Computed values

At the DFT (PBEsol) level, orthorhombic InAl3P3As in Pmm2 (-0.75% biaxial strain in the (001) plane) shows a mean atomic volume of 22.0 Å^3/atom.
At the HSE06+D3(BJ) level, triclinic CuC2N2Te2 in P-1 shows a mean atomic volume of 19.7 Å^3/atom.